DFT results

Compound & Space group & Case & Functional & Remark & Result \\
\hline
surface reaction AlH2(CH3)_ads → AlH(CH3)_ads + H_ads on IrAl(110), Al/Ir termination & - & - & rev-vdW-DF2 & - & Al-H distance in the transition state (breaking bond) 2.80 Å; magnitude of the transition state's imaginary frequency (rigid slab) 407 cm-1; net Bader charge on the adsorbate in the transition state 0.95 e; zero-point correction to the forward barrier -0.06 eV \\
gas-phase DI process e⁻ + TiCl3(OAc) → 2e⁻ + TiCl3⁺ + OAc & - & - & ωB97M-V//ωB97X-D3(BJ) & not checked against measurements & thermochemical threshold energy at 0 K 13.07 eV \\
amorphous In2O3 & - & O atom (neighbours In at 2.09 Å (which has 6 O), In at 2.15 Å (6 O), In at 2.18 Å (6 O), In at 2.32 Å (6 O)), defect-free, quenched sample 2, 1 eV broadening, energy scale calibrated to ZnO's measured peak & LAK with a full core hole on r2SCAN geometries & not checked against measurements; a learned potential made the glass & peak cross-section of the O K-edge absorption (1st of 2 peaks) 1.01 Mb; peak cross-section of the O K-edge absorption (2nd of 2 peaks) 0.89 Mb \\
the gas-phase oxidative addition Pt(CH3)2(cod) + HI → PtH(CH3)2(cod)I & - & cod: 1,5-cyclooctadiene & ωB97M-V//ωB97X-D3(BJ) & this method missed its lab check on transition metals' reaction enthalpies; a species has a lower, rearranged form; the path may end in a higher isomer of the product & reaction enthalpy at 298 K -39.8 kJ/mol; Gibbs energy of reaction at 100 °C and 1 bar 16.7 kJ/mol; Gibbs energy of reaction at 200 °C and 1 bar 32.3 kJ/mol; Gibbs energy of reaction at 300 °C and 1 bar 48.0 kJ/mol; Gibbs energy of reaction at 400 °C and 1 bar 63.7 kJ/mol \\
dititanium nitride & P4_2/mnm & Co impurity, rich limits set by the pure elements or spontaneous vacancies, ignoring other compounds & r²SCAN & this method missed its lab check & equilibrium activation energy of diffusion by Ti vacancies, from its most stable site (Ti-rich) 6.44 eV; equilibrium activation energy of diffusion by Ti vacancies, from its most stable site (N-rich) 3.53 eV \\
MgO(100) (clean surface) & - & In atom (bonded to 3 C, and to O of the surface) of intact adsorbed InMe3, coverage 0.71 per nm² & r2SCAN on r2SCAN+rVV10 geometries & - & Bader charge of In (ground state) 1.23 e; Bader charge of In (with the core hole, counting its charge) 1.58 e; adsorbate's gain of Bader electrons with the core hole (which overstates the charge transfer) 0.17 \\
beta-silicon nitride & - & S_N, on the N site with 3 Si neighbours at a mean 1.74 Å, net spin 1 μB at charge -2 and 0 μB at charge -3, in a metastable form at charge -3 & HSE & it has rearranged away from the named sites; one charge is never the lowest (negative U); such barriers missed their lab check, and real ones can be far lower & classical capture barrier from the configuration-coordinate curves (electron capture at charge -2) 0.02 eV; Marcus capture barrier (electron capture at charge -2) 0.01 eV \\
sinoite (disilicon dinitride oxide) & - & V_O, net spin 1 μB at charge +1 and 0 μB at charge 0 & DD-r2SCAN & one charge is never the lowest (negative U) & mass-weighted displacement ΔQ between the charge states (+1/0) 3.05 amu^½ Å; largest displacement of an atom between the charge states (+1/0) 0.35 Å \\
AlBrCl* → AlCl* + Br* on the Al-terminated Al3Ta(110) surface & - & - & harmonic transition-state theory on rev-vdW-DF2 & this method missed its lab check on barriers & log10 of the forward rate constant in s⁻¹ (200 °C) 6.2; log10 of the forward rate constant in s⁻¹ (300 °C) 7.3; log10 of the forward rate constant in s⁻¹ (400 °C) 8.1; log10 of the backward rate constant in s⁻¹ (300 °C, per site at unit coverages) 11.2 \\
gas-phase reaction [Ga(OH)]2 → 2 Ga(OH) & - & - & ωB97M(2)//PBE0-D3(BJ) & not checked against measurements & dissociation enthalpy at 298 K 111.4 kJ/mol \\
the reaction SiBrN(CH3)2* → N(CH3)2* + SiBr* on Si-terminated hexagonal MoSi2(10-11) & - & - & rev-vdW-DF2 & the saddle has no imaginary mode on a rigid slab; the surface itself rearranges & N-Si distance in the transition state (breaking bond) 2.76 Å; net Bader charge on the adsorbate in the transition state -0.73 e; zero-point correction to the forward barrier -0.03 eV \\
glassy Ga2O3 & - & Ga atom (bonded to 4 O at 1.85 to 1.87 Å), defect-free, quenched sample 2 & HSE06 on r2SCAN geometries & such values missed their lab check; a learned potential made the glass & quadrupole coupling C_Q of ⁷¹Ga 10.3 MHz \\
amorphous indium gallium zinc oxide with an atomic ratio of In:Ga:Zn = 4:1:1 & - & In atom (neighbours O at 2.08, 2.12, 2.18, 2.20, 2.23 and 2.37 Å; nearest metal Zn at 3.15 Å; 2.9 Å from the defect) at interstitial H (charge +1; as a hydroxyl; nearest metals In at 2.4 Å, In at 2.8 Å, In at 2.8 Å, In at 2.9 Å and Ga at 3.0 Å) & r²SCAN & not checked against measurements; a learned potential made the glass; without the cell's charged background, about 0.2 eV higher per unit of positive charge; with the core hole its sign may differ & initial-state In 1s binding-energy shift (relative to its element's mean in the defect-free film) -0.19 eV; initial-state In 1s binding-energy shift (relative to the same atom without the defect) 0.42 eV \\
amorphous indium gallium zinc oxide with an atomic ratio of In:Ga:Zn = 3:2:1 & - & Ga atom (bonded to 4 O; 3.39 Å from the defect) at an O vacancy (charge 0; the missing O was bonded to 2 In and 1 Ga; nearest metals In at 1.7 Å, In at 1.8 Å, Ga at 2.4 Å, In at 3.0 Å and Ga at 3.4 Å) & LAK on r2SCAN geometries & such values missed their lab check; a learned potential made the glass & quadrupole coupling C_Q of ⁷¹Ga 15.5 MHz \\
amorphous In-Zn oxide (In:Zn = 1:3) & - & O atom (bonded to 4 Zn; 3.89 Å from the defect) at interstitial H (charge +1; as a hydroxyl; nearest metals Zn at 2.4 Å, Zn at 2.4 Å, Zn at 2.5 Å, Zn at 2.9 Å and Zn at 2.9 Å) & LAK on r2SCAN geometries & such values missed their lab check; a learned potential made the glass; the sign means little, as η is near 1 & quadrupole coupling C_Q of ¹⁷O -1.78 MHz \\
amorphous indium gallium zinc oxide with an atomic ratio of In:Ga:Zn = 3:1:2 & - & O atom (bonded to 2 In and 1 Ga; 3.34 Å from the defect) at an O vacancy holding one H (charge -1; as H on metal; the missing O was bonded to 2 In and 2 Zn; nearest metals In at 1.3 Å, In at 1.7 Å, In at 2.8 Å, Zn at 3.8 Å and Ga at 3.8 Å) & HSE06 on r2SCAN geometries & such values missed their lab check; a learned potential made the glass; metals trap two of the electrons, and in HSE06 such forms are almost never as stable as charge +1 & quadrupole coupling C_Q of ¹⁷O 5.19 MHz \\
Sr-doped m-HfO2 (P21/c), 3.12 cat% Sr, with 1.56% compensating O vacancies & - & clamped to the polar phase's (001) plane at +3% biaxial strain, in its own lowest orientation, one quasi-random Hf31SrO63 cell & r2SCAN+rVV10 & - & mean Born effective charge of Sr 2.67 e; mean Born effective charge of Hf 5.10 e; mean Born effective charge of O -2.55 e \\
wurtzite GaN with Mg on 25% of the cation sites and Nb on 12.5% of the cation sites & - & stress-free, one quasi-random Ga30Mg12Nb6N48 cell & GGA-PBEsol & not checked against measurements & static permittivity perpendicular to c (at fixed strain) 11.56; static permittivity along c (at fixed strain) 13.76 \\
gaseous Fe(CO)3(PH3)⁻ & - & doublet, anion of: tricarbonyl(phosphine)iron & ωB97X-D3(BJ) & - & Hirshfeld charge on the Fe atom -0.22 e; least positive Hirshfeld charge on one carbonyl ligand -0.27 e; most positive Hirshfeld charge on one carbonyl ligand -0.23 e; Hirshfeld charge on the phosphine ligand -0.02 e; Hirshfeld spin population on the Fe atom 0.87; lowest Hirshfeld spin population on one carbonyl ligand -0.02 \\
individual Cu adatom on a one-atom-thick Co overlayer lattice-matched to its Cu(100) substrate & - & - & transition-state theory on r2SCAN+rVV10 with PBEsol's prefactor & not checked against measurements; the added element's arrangement is assumed & rate per path of hopping in the easiest direction (25 °C) 140 s⁻¹; rate per path of hopping in the easiest direction (100 °C) 17000 s⁻¹; rate per path of hopping in the easiest direction (250 °C) 4.1e+06 s⁻¹; rate per path of hopping in the easiest direction (400 °C) 8.5e+07 s⁻¹ \\
interstitial N at the coincidence interface of B20 CoSi(001) with Ru(0001) & - & most stable site, one solute atom per 0.96 nm², matched at 5:15 surface cells, rotated by 11.6°, Ru strained by 2.5% and -1.4% & r²SCAN & an idealized interface, with no sites tried inside the Ru; the host has moments that may be an artifact; the interface was relaxed in a higher electronic state & shortest N-Co distance from the solute 1.88 Å; shortest N-Ru distance from the solute 1.92 Å; shortest N-Si distance from the solute 2.44 Å; Bader charge of the N solute -1.02 e; Voronoi volume of the N solute 9.3 Å³ \\
reduced-density amorphous InGaZnO4 (ρ = 5.24 g cm⁻³) & - & O atom (of a hydroxyl; neighbours Ga at 1.86 Å (which has 4 O), Ga at 1.93 Å (4 O); H at 0.997 Å; 1.0 Å from the defect) at interstitial H (charge +1; as a hydroxyl; nearest metals Ga at 2.4 Å, Ga at 2.5 Å, Zn at 2.9 Å, Zn at 3.1 Å and Ga at 3.2 Å) & LAK ΔSCF on r2SCAN geometries & a learned potential made the glass; without the cell's charged background, about 0.2 eV higher per unit of positive charge & core-level O 1s binding-energy shift (relative to its element's mean in the defect-free film) 2.03 eV \\
rs-AlN with 8.33 cation% Lu & - & stress-free, one quasi-random Al44Lu4N48 cell & r2SCAN+rVV10 & - & volume per cation site 17.40 Å³ \\
hafnia & Pca2_1 & zirconium interstitial migration, path: the lowest for long-range travel along one line, charge +4 & r²SCAN & depends on the cell's size; not checked against measurements & migration barrier 2.81 eV \\